Computed values

At the classical Monte Carlo in a field (on HSE06's hand-scaled couplings and r²SCAN+U's moments) level, Mn2 O7 Sc2 (Fd-3m) (couplings: orders-hse06, transition: Curie, tesla: 5, scale: 0.5) (remark: with the couplings times 0.5) shows a peak specific magnetic entropy change (ΔB = 5 T) of 19.0 J/(kg K) and a maximum volumetric magnetic entropy change for a field change of 5 T of 89 mJ/(cm³ K).